First-principles data

compound	symmetry	theory	result
ThP2	Pnma	r²SCAN	ε1 at 633 nm 22; ε2 at 633 nm 13
DyZn3P3	P63/mmc	r²SCAN	cell volume per atom 19.3 Å³ per atom
ScRu2Si (scandium ruthenium silicide)	Cmcm	r²SCAN	cell volume per atom 14.8 Å³ per atom
intermetallic Ba5La	Cm	r²SCAN	magnetization M 0.14 μ_B/atom